Computed values

Co2 Cu2 Ni1 (No. 166)
functional: EAM (force field)
min. optical phonon freq. at Γ (imag. as negative): 71.91 cm-1